Computed values

When Zr replacing Al in Cr3Si-type AlMo<sub>3</sub> (sublattice concentration 1/8) is calculated with PET-OMAD-S (machine-learned potential), the substitution energy is 2.05 eV.